Calculated properties

[GGA-PBE] rhombohedral CaCeFe₂O₆ (space group R32, rhombohedral), under an applied pressure of 8 GPa (remark: doubtful): electronic DOS in a window of about ±0.2 eV centered on the Fermi energy = 0.779 states/eV per atom, spin polarization ratio near the Fermi energy = -63.33 %